DFT results

Compound & Space group & Case & Method & Remark & Isotropic ²⁹Si hyperfine coupling a [MHz] & Axial ²⁹Si hyperfine coupling b (A∥ = a + 2b) [MHz] \\
\hline
4H-SiC & - & Fe at an interstitial site, 4H polytype, charge 0, spin 1, about C3v symmetry, nucleus: Si with 4 C at 1.81 to 1.89 Å, 3.86 Å from the atom with the most spin, mean of 3 alike & HSE & the isotropic part lacks core polarization & -12.7 & -1.14 \\
Si & - & C at an interstitial site adjacent to Ga at a substitutional site, charge 0, spin 1/2, about C2v symmetry, nucleus: Si with 4 Si at 2.35 to 2.36 Å, 8.95 Å from the atom with the most spin, mean of 4 alike & PBEsol on HSE06 geometries & rough, as it's sensitive to the k-mesh; the isotropic part lacks core polarization & -5.98 & -0.21 \\
quartz (SiO2) & P3221, trigonal & Y incorporated on the Si sublattice, charge 0, spin 1/2, about C1 symmetry, nucleus: Si with 4 O at 1.60 to 1.67 Å, 1.67 Å from the atom with the most spin & DD-PBE0 on HSE06 geometries & the isotropic part lacks core polarization & 40.8 & -0.75 \\
beta-Si3N4 & P63/m & Ti on Si's site next to interstitial H, charge 0, spin 1/2, about Cs symmetry, nucleus: Si with 4 N at 1.69 to 1.76 Å, 2.96 Å from the atom with the most spin, mean of 2 alike & DD-PBE0 on HSE06 geometries & the isotropic part lacks core polarization & -4.78 & 0.38 \\